First-principles data

Crystal & Case & Method & Remark & Result \\
\hline
a free-standing (111) film of 4 cation layers cut from monoclinic (P21/c) ZrO2 & bare & r²SCAN+rVV10 & not checked against measurements & effective coordination number in cation layer 1 from the surface, averaged over both faces 5.5; effective coordination number in cation layer 2 from the surface, averaged over both faces 6.7 \\
aqueous conversion of [Ta(C4H4O5)(OH)3(H2O)] (distorted octahedral, singlet, ligand bound by 1 alcohol O and 1 carboxyl O, protonated at carboxyl O) to [Ta(C4H4O5)(OH)3] (octahedral, singlet, ligand bound by 1 alcohol O and 2 carboxyl O, protonated at carboxyl O) & balanced by liquid water; ligand, in any protonation state: L-malate & LC-ωPBE-D3(BJ)/SMD//B3LYP-D4 with no outer waters & not checked against measurements & change in standard Gibbs free energy at 25 °C -4.3 kJ mol⁻¹ \\
amorphous InGaZnO$_{4}$ generated with a cooling rate of 3 K/ps & Zn atom (bonded to 4 O; 3.64 Å from the defect) at an O vacancy holding one H (charge -1; as H on metal; the missing O was bonded to 2 In and 1 Zn; nearest metals In at 1.8 Å, In at 1.8 Å, Zn at 2.0 Å, Ga at 3.0 Å and Ga at 3.4 Å) & r²SCAN & not checked against measurements; a learned potential made the glass; metals trap two of the electrons, and in HSE06 such forms are almost never as stable as charge +1; without the cell's charged background, about 0.2 eV higher per unit of positive charge; with the core hole its sign may differ & initial-state Zn 1s core-level binding energy shift relative to the Zn average in the defect-free film 0.15 eV; ΔE$_{B}$(Zn 1s, initial state) with respect to the same site in the defect-free cell -0.37 eV \\
the reaction Al(CH3)I* → Al(CH3)* + I* on Al-terminated Al3Ta(110) & - & r²SCAN+rVV10//rev-vdW-DF2 & this method puts whole depositions too far uphill & reaction energy with each species adsorbed separately 0.38 eV \\
formation of Hf(N(CH$_{3}$)$_{2}$)Cl$_{3}$ and SiH$_{3}$Cl from HfCl$_{4}$ and SiH$_{3}$N(CH$_{3}$)$_{2}$ by gas-phase ligand exchange & - & PW6B95-D3(BJ)//ωB97X-D3(BJ) & not checked against measurements & enthalpy of reaction at 298 K 21.9 kJ mol⁻¹ \\
the reaction cyclo[CH(SiCl2)CHCHCHCH]* → cyclo[CH(SiCl)CHCHCHCH]* + Cl* on Ru/Si-terminated CsCl-type RuSi(110) & - & harmonic transition-state theory on r²SCAN+rVV10//rev-vdW-DF2 & the same calculation in rev-vdW-DF2 missed its lab check on barriers & 200 °C forward rate constant, log10(k/s⁻¹) 5.1; 300 °C forward rate constant, log10(k/s⁻¹) 6.4; 400 °C forward rate constant, log10(k/s⁻¹) 7.4; log10 k$_{b}$ (s⁻¹ per site, unit coverages) at 300 °C 8.9 \\
Ir(111) with a terrace F coverage of 1.0 nm⁻² & etch step *IrF3 + *F → IrF4(g) (the Ir is an adatom, and takes F from the terrace), 1.02 nm² supercell & rev-vdW-DF2//r²SCAN+rVV10 & not checked against measurements & reaction energy to the adsorbed products, before desorption 0.55 eV; reaction energy to the adsorbed product in its lowest form found 0.52 eV \\
amorphous oxide with a metal composition of In:Ga:Zn = 1:3:2 & Ga atom (bonded to 4 O at 1.83 to 1.93 Å), melt-quench model no. 2, without defects & HSE06 on r²SCAN geometries & such values missed their lab check; a learned potential made the glass & gallium-71 quadrupolar coupling C_Q 17.9 MHz \\
gas-phase dissociative electron attachment e⁻ + MoCl4(OiPr) → MoCl3(OiPr)⁻ + Cl & - & PBE0-D3(BJ)//ωB97X-D3(BJ) & not checked against measurements & 0 K thermochemical limit for the reaction 0.17 eV \\
amorphous Ga-Zn-O with Ga:Zn = 1:2 & O atom (bonded to 2 Ga and 1 Zn; to 2 Ga and 2 Zn without the defect; 2.34 Å from the defect) at interstitial H (charge +1; as a hydroxyl; nearest metals Zn at 2.5 Å, Zn at 2.5 Å, Zn at 2.7 Å, Zn at 2.9 Å and Zn at 3.2 Å) & r²SCAN & not checked against measurements; a learned potential made the glass; includes a lasting rearrangement of the glass; without the cell's charged background, about 0.2 eV higher per unit of positive charge; with the core hole its sign may differ & initial-state O 1s core-level binding energy shift relative to the O average in the defect-free film -0.50 eV; ΔE$_{B}$(O 1s, initial state) with respect to the same site in the defect-free cell -0.35 eV \\
(Mg, Sb) co-doped anatase TiO$_{2}$ (1 Mg_Ti + 2 Sb_Ti in 8 f.u.) & most stable of the configurations tested, unstressed, P2 space group & GGA-PBEsol & not checked against measurements & frequency of the lowest optical mode at Γ in the 24-atom cell without LO-TO splitting 65 cm⁻¹; highest zone-centre optical phonon frequency in the 24-atom cell without LO-TO splitting 822 cm⁻¹ \\
low-cristobalite SiO$_{2}$ (101) facet terminated by single silanols at 4.9/nm² & N atom (in C8H26N4Zr; bonded to 2 C and Zr; one of 2 alike) of reacted Zr(NMe2)4 (turned into C8H26N4Zr (with H2 from the slab, on O)), surface concentration Γ = 0.61 nm⁻² & r²SCAN ΔSCF on r²SCAN+rVV10 geometries & not checked against measurements; other products may be lower & N 1s core-level shift relative to N bonded to 2 C and Zr in gas-phase Zr(NMe2)4 0.57 eV; initial-state N 1s binding-energy shift vs. N bound to 2 C and Zr in Zr(NMe2)4(g) 1.12 eV; final-state (screening) part of the N 1s shift (relative to N bonded to 2 C and Zr in gaseous Zr(NMe2)4) -0.55 eV \\